{"compound": "AuCo2S4", "space_group": "Fd-3m", "method": "r²SCAN", "Im ε_inter at ħω = 0.5 eV": 44, "Im ε_inter at ħω = 0.75 eV": 5.9, "Im ε_inter at ħω = 1 eV": 4.0, "Im ε_inter at ħω = 1.25 eV": 8.4, "Im ε_inter at ħω = 1.5 eV": 16, "Im ε_inter at ħω = 2 eV": 18}
{"compound": "Sr6RhGa2", "space_group": "P-62m", "method": "r²SCAN", "n(Rh 4d) per atom summed over filled states": 9.1, "occupied Rh 4d band centre relative to E_F [eV]": -1.72, "n(Ga 4s) per atom summed over filled states": 1.7, "occupied Ga 4s band centre relative to E_F [eV]": -5.56, "n(Ga 4p) per atom summed over filled states": 3.3, "occupied Ga 4p band centre relative to E_F [eV]": -0.85}
{"compound": "N6Pu3UY2", "space_group": "C2/m", "method": "HSE", "remark": "HSE06 closes the semilocal gap, though in our runs on magnetic salts it nearly always widened so narrow a gap, so its electrons may have settled in another state", "computed band gap E_g [eV]": 0.00}
{"compound": "NpSbSe4", "space_group": "C2/m", "method": "HSE", "computed band gap E_g [eV]": 0.00}
{"compound": "MgPd4Sc3", "space_group": "R-3m", "method": "r²SCAN", "unscreened Drude ħω_p [eV]": 5.78, "energy of the lowest plasmon mode [eV]": 10.74, "plasmonic FOM (−Re ε/Im ε) at 633 nm": 0.89, "solar absorptance of an opaque sample [%]": 34, "T_vis of a 10 nm film [%]": 53, "spectral extent of optical hyperbolicity [eV]": 0.00}
{"compound": "InF3 (indium trifluoride)", "space_group": "Pm-3m", "method": "r²SCAN", "average Bader volume of In [Å³]": 11.0, "average Bader volume of F [Å³]": 16.9}
{"compound": "In2PdPt8", "space_group": "Immm", "method": "r²SCAN", "density of states at the Fermi energy [per eV per atom]": 0.83}
{"compound": "BaCaO6Sn2", "space_group": "Pmc2_1", "method": "r²SCAN", "n(O 2p) per atom summed over filled states": 5.2, "O 2p-band center vs. VBM (occupied states) [eV]": -1.69}
{"compound": "In2Ni3Te2", "space_group": "R-3m", "method": "r²SCAN", "atomic volume [Å^3/atom]": 19.2}
{"compound": "Cl8Pb2TlY", "space_group": "P2/m", "method": "r2SCAN+rVV10 shifted to the HSE06 gap", "index of refraction at 589 nm for light polarized 22° from the c-axis": 1.95, "refractive index at 589 nm for light polarized at 22° to a": 1.97, "index of refraction along b at a wavelength of 589 nm": 2.01}
{"compound": "CuNi2Rh", "space_group": "I4/mmm", "method": "r²SCAN", "electric field gradient V_zz at Cu [×10²¹ V/m²]": 1.36, "quadrupole asymmetry parameter for copper": 0.00, "Cu quadrupolar coupling constant C_Q (absolute value) [MHz]": 7.26, "highest zero-field quadrupole resonance frequency of the Cu nuclei [MHz]": 3.63}
{"compound": "full-Heusler Ba2HgSn", "method": "r²SCAN", "E_f [eV atom⁻¹]": -0.75}
{"compound": "Cl6MnTiTl", "space_group": "Cc", "method": "r2SCAN+U+rVV10 shifted to the HSE06 gap", "index of refraction along b at a wavelength of 589 nm": 1.90, "refractive index at 589 nm for light polarized at 16° to a": 1.90, "index of refraction at 589 nm for light polarized 16° from the c-axis": 1.92}
{"compound": "Ba3Fe2O8Y", "space_group": "P-3m1", "method": "r2SCAN+U", "Fe–O nearest-neighbor distance [Å]": 1.78, "Y–O nearest-neighbor distance [Å]": 2.23, "Ba–O nearest-neighbor distance [Å]": 2.42}
{"compound": "Sc2Te", "space_group": "I4/mmm", "method": "r²SCAN", "shear modulus G [GPa]": 42.9, "elastic modulus [GPa]": 108, "Poisson's ratio": 0.26, "density ρ [g/cm³]": 5.29, "bulk modulus −V(∂P/∂V) [GPa]": 74.7, "universal anisotropic index": 0.51}
{"compound": "Ti4Pd4Zn", "space_group": "I4/mmm", "method": "r²SCAN", "density of states at the Fermi energy [per eV per atom]": 0.79}